DFT results

When Fe₃ScGe₂ (space group P6₃/mmc) is calculated with r2SCAN meta-GGA, the colour CIELAB (L*) is 79, the colour CIELAB (a*) is 0.00, the colour CIELAB (b*) is 10 and the colour CIELAB (C*) is 10. We ran r2SCAN meta-GGA on AlSrSi (space group I4₁md) and found that its colour CIELAB (L*) is 67, its colour CIELAB (a*) is 3, its colour CIELAB (b*) is -2 and its colour CIELAB (C*) is 4. When Cu₆BaGe₂ (space group P4/mmm) is calculated with r2SCAN meta-GGA, the colour CIELAB (L*) is 82, the colour CIELAB (a*) is -2, the colour CIELAB (b*) is 5 and the colour CIELAB (C*) is 5. We ran r2SCAN meta-GGA on TiZr₃C₂Sb₂ (space group P3m1) and found that its colour CIELAB (L*) is 77, its colour CIELAB (a*) is 0.00, its colour CIELAB (b*) is 9 and its colour CIELAB (C*) is 9.